First-principles data

According to SevenNet-l3i5 (machine-learned potential), the dititanium carbide (1 0 0) surface (Pnma) (14.9 Å thick film) has a γ_surf of 2.11 J m⁻².
At the PET-OMat-S (machine-learned potential) level, the RhLa₂ (112̄0) surface (R3̄m) (4.2 Å thick film) shows a γ_surf of 0.83 J m⁻².
At the PBEsol+SOC level, the Pd₂PuSi₂ (1 0 0) surface (I4/mmm) (6.1 Å thick film) (remark: not the ground state) shows a γ_surf of 1.74 J m⁻².
At the DFT-r2SCAN level, the (110) surface of Ti2Nb2CN3 (P4mm) (8.7 Å film) shows a γ_surf of 1.37 J m⁻².